Within transition-state theory with Eckart tunneling on r2SCAN-D4//ωB97X-D3(BJ), the gas-phase oxidative addition Rh(C2H4)2(acac) + H2 → RhH2(C2H4)2(acac) (acac: acetylacetonate) (remark: the same calculation in ωB97M-V missed its lab check on rates; may be far slower at low pressure) is found to have a log₁₀ of the second-order rate constant (cm³ molecule⁻¹ s⁻¹) in the infinite-pressure limit at 100 °C of -20.6, a log₁₀ of the second-order rate constant (cm³ molecule⁻¹ s⁻¹) in the infinite-pressure limit at 200 °C of -18.7, a log₁₀ of the second-order rate constant (cm³ molecule⁻¹ s⁻¹) in the infinite-pressure limit at 300 °C of -17.4 and a log₁₀ of the second-order rate constant (cm³ molecule⁻¹ s⁻¹) in the infinite-pressure limit at 400 °C of -16.5.

Within RPBE//rev-vdW-DF2, the decomposition of surface-bound WOCl to surface-bound WCl and oxygen adatom on W(110) (remark: this method puts whole depositions too far uphill) is found to have a reaction energy for separately adsorbed reactants and products of -0.08 eV.

Within r2SCAN+rVV10, the etch step *AlCl + *Cl → AlCl2(g) (the Al is an adatom, and takes Cl from the terrace) on NiAl(110) with 6.5 Cl per square nanometre adsorbed on its terrace (in-plane supercell area: 0.92 nm2) is found to have a r(Al-Cl) at the TS, bond formed of 2.71 Å, a r‡(Al-Cl), shorter of two cleaved bonds of 2.41 Å, an Al-Cl distance at the transition state, a bond that the reaction breaks, longer of two of 2.92 Å, a r(Ni-Cl) at the TS, bond broken of 2.69 Å and a lower bound for the TS imaginary mode (magnitude) of 105 1/cm.

One impact of a neutral 25 eV Ar atom on Si(100)-(2×1), with one Br on each dimer atom (incident along the normal, on a line that passes 0.53 Å from Si 2.5 Å below the top and 1.39 Å from Si 3.8 Å below the top, slab at 0 K, depths below the host's highest atom, negative above it) was studied in r2SCAN molecular dynamics (remark: one trajectory, not a mean), where its depth of the incident particle at 464.7 fs equals -3.70 Å.

An F atom (bonded to W, and to Ir of the surface; one of 2 alike) of intact adsorbed WF6 on p(2×2)-O/Ir(111) (0.25 ML, fcc hollow) (adsorbed at an areal density of 0.98/nm²) was studied in r2SCAN+rVV10 (remark: partly dissociated, with a bond stretched by over 18%; a bond of the surface opens), where its F–W bond length equals 2.18 Å, its fluorine–iridium bond distance to the surface equals 2.05 Å and its z coordinate relative to the highest non-hydrogen atom of the slab without adsorbate equals 0.8 Å.

Within transition-state theory on r2SCAN+rVV10 with RPBE's prefactor, a single Cu adatom at a close-packed step of fcc Co(100) (remark: this method missed its lab check on barriers) is found to have a terrace hopping rate per path at 25 °C of 41000 s⁻¹, a terrace hopping rate per path at 100 °C of 1.5e+06 s⁻¹, a terrace hopping rate per path at 250 °C of 9.5e+07 s⁻¹ and a terrace hopping rate per path at 400 °C of 9.4e+08 s⁻¹.

Within r2SCAN on r2SCAN+rVV10 geometries, intact adsorbed SiF4 on 0.5 ML O(3-fold hollow)/Mo(110)-(2×1) (adsorbed at an areal density of 0.89/nm²) (remark: partly dissociated, with a bond stretched by over 18%; at best metastable, as a reacted form is lower) is found to have a Φ_(surface+adsorbate) of 5.87 eV.

Within r2SCAN, an isolated [0001] nanowire with a diameter of 0.76 nm, made of MoP in P-6m2 (wire stoichiometry Mo5P5, 10 atoms in the 1D unit cell) (remark: magnetic here, unlike the bulk, perhaps spuriously; functionals differ widely on its moments; another spin state competes) is found to have a density of states at the Fermi level of 0.311 states/(eV atom).

The (111) coherent twin boundary in AlSb in F-43m (rotational twin, in-plane biaxial tension, ε = +2%) was studied in r2SCAN (remark: not checked against measurements), where its planar fault energy equals 19.0 mJ/m².

Within a collision-limit estimate on PBE0-D3(BJ), the gas-phase reaction TeCl(NMe2) → TeCl + NMe2 (remark: not checked against measurements; spin-orbit coupling is treated only roughly) is found to have a log10 of an upper bound on the high-pressure rate constant in s⁻¹ at 200 °C of -2.1, a log10 of an upper bound on the high-pressure rate constant in s⁻¹ at 300 °C of 1.4 and a log10 of an upper bound on the high-pressure rate constant in s⁻¹ at 400 °C of 3.9.

Within harmonic transition-state theory on rev-vdW-DF2, the elementary step SiH2F* + * → SiHF* + H* on tetragonal WSi2(112) with Si termination (remark: this method missed its lab check on barriers; the surface itself rearranges) is found to have a 300 °C reverse rate constant per site at unit coverages, log10(k/s⁻¹) of 5.0.

Within HSE06, a nitrogen interstitial defect in 2H-WSe2 (remark: a lower state may be missing; this method missed its lab check on levels) is found to have a free-to-bound emission linewidth at 300 K (electron capture in charge state 0) of 0.17 eV.

Within LDA on r2SCAN+rVV10 geometries, a free-standing (110) slab of tetragonal (P42/nmc) HfO2 with 6 cation layers (planes indexed using lattice constants 3.6, 3.6, 5.2 Å, after adsorption of 3 H2O on each face of the 26 Å² cell) (remark: the same calculation in r2SCAN+rVV10 missed its lab check) is found to have a surface energy σ (mean of both faces, relative to the crystal and free H2O at 0 K) of -1.18 J/m2.

Within scalar-relativistic CCSD(T), a single gas-phase pair of neutral Cu and Ga atoms (lowest electronic state found, head-on collision, vs. center-of-mass energy) (remark: not checked against measurements; less sure, as one determinant describes the pair poorly) is found to have a minimum internuclear distance at a collision energy of 100 eV of 0.996 Å and a minimum internuclear distance at a collision energy of 300 eV of 0.779 Å.

Within r2SCAN, an O atom (bonded to 3 In and 1 Zn; to 2 In, 1 Ga and 1 Zn without the defect; 2.71 Å from the defect) at an O vacancy (charge +2; the missing O was bonded to 3 In and 1 Zn; nearest metals In at 2.2 Å, In at 2.2 Å, In at 2.4 Å, Zn at 2.9 Å and In at 3.6 Å) in amorphous oxide with a metal composition of In:Ga:Zn = 2:1:1 (remark: not checked against measurements; a learned potential made the glass; includes a lasting rearrangement of the glass; without the cell's charged background, about 0.2 eV higher per unit of positive charge; with the core hole its sign may differ) is found to have an initial-state ΔBE(O 1s) vs. the O mean in the defect-free film of 0.03 eV and an initial-state O 1s core-level binding energy shift relative to the same atom in the defect-free structure of -0.35 eV.

Within HSE06 (relaxed in HSE06) + transition-state theory with r2SCAN prefactors, an O vacancy holding one H in amorphous In-Zn oxide (In:Zn = 1:2) (mean over sites) (remark: a learned potential made the glass; not checked against measurements; in r2SCAN it would probably ionise first at some sites) is found to have a log10(rate/s⁻¹) at T = 100 °C, metal-bound H hopping to another metal by the lowest-barrier path, charge +1 of -8.5, a log10(rate/s⁻¹) at T = 250 °C, metal-bound H hopping to another metal by the lowest-barrier path, charge +1 of -2.1 and a log10(rate/s⁻¹) at T = 400 °C, metal-bound H hopping to another metal by the lowest-barrier path, charge +1 of 1.4.

Within r2SCAN, interstitial Mg in amorphous LaAlO3 (total charge +2, EF halfway between the band edges, sample mean over cells with the metal at each cell's lowest-energy site) (remark: not checked against measurements; a learned potential made the glass) is found to have a solution energy referenced to bulk Mg of -2.73 eV and a solution energy relative to an isolated Mg atom of -4.43 eV.

A free-standing 1.07 nm thick (0001) film of Ru in P63/mmc (5 atomic layers, with 7.9 H atoms/nm² adsorbed in an ordered layer on the top face) was studied in RPBE on rescaled r2SCAN geometries (remark: this method missed its lab check on elements' work functions), where its electron work function W, mean of the top and bottom sides equals 4.82 eV.

An O atom (bonded to 1 In and 2 Ga at 1.84 to 2.17 Å) in amorphous InGaZnO4 of low density (5.53 g/cm³) (defect-free, quenched sample 1) was studied in LAK on r2SCAN geometries (remark: such values missed their lab check; a learned potential made the glass), where its electric quadrupole coupling constant C_Q of the O-17 nucleus equals 4.14 MHz.

the aq. reaction producing SiH3(OH) + SiF2(OH)2 from HF + SiF(OH)2(OSiH3) (solutes in molecular (undissociated) form, 1 M in pure water, implicit solvation only) was studied in ωB97M-V/C-PCM//B3LYP-D4 (remark: checked against only a few measurements), where its ΔG of reaction (25 °C) equals -21.9 kJ/mol.

[NiF2(H2O)4]+ (solvent: water) (doublet state, octahedral geometry) was studied in B3LYP-D4/C-PCM with 12 explicit outer waters, where its average Ni–F bond length equals 1.823 Å, its average Ni–Ow bond distance equals 2.008 Å, its H-bond count with outer waters (solute as donor) equals 7 and its number of hydrogen bonds accepted from outer-sphere water molecules equals 2.

Within r2SCAN on PBEsol geometries, Rh-site Ga impurity at the 60° dislocation (b = 1/2⟨110⟩) in Rh in Fm-3m (dislocation with b = 1/2⟨110⟩ lying along ⟨110⟩ in the (111) slip plane, defect–image distance 8.0 Å along the line) (remark: this method missed its lab check in other metals) is found to have a defect–dislocation interaction energy, with attraction counted as positive of 0.28 eV.

Within B2GP-PLYP-D3(BJ)//ωB97X-D3(BJ), gaseous TaO(OMe)3 (name: trimethoxooxotantalum) (remark: not checked against measurements; the ion is at best metastable) is found to have an electron affinity (adiabatic) of -0.38 eV and an E(neutral) − E(anion) at the anion's equilibrium geometry of 1.18 eV.

Within ωB97M-V/SMD//B3LYP-D4 with no outer waters, the aqueous conversion of [Zn(C4H5NO4)(H2O)3] (octahedral, singlet, ligand bound by 1 amine N and 2 carboxyl O) to [Zn(C4H5NO4)(H2O)2] (square pyramidal, singlet, ligand bound by 1 amine N and 2 carboxyl O) (balanced by liquid water; ligand, in any protonation state: L-aspartate) (remark: not checked against measurements) is found to have a standard-state Gibbs free energy change (25 °C) of 7.9 kJ/mol.